Calculated properties

compound  symmetry  case  theory  remark  computed energy band gap [eV]  measured
trirutile Ta2ZnO6  -  -1.6% uniaxial strain along [110]  DFT-PBE  -  2.8  unstrained Ta2ZnO6 (Pbcn): band gap 4.36 eV
ordered Ga0.75Al0.25Sb  P3m1, no. 156  +2.25% shear strain between [1-100] and [11-20]  revPBE  doubtful: the gap is so narrow that the bands may be crossed or inverted  0.1  -
HfCu2MgO4  P-6m2, no. 187  -  DFT-PBE  -  0.0  -
ordered In0.5Ga0.5S0.5Se0.5  P-6m2, no. 187  at 6 GPa  r2SCAN0  -  2.3  -